C₆FI₂N₃O₆ [C2], under uniaxial strain of +2% in the [001] direction; r2SCAN+D3(BJ); calculated energy gap 2.20 eV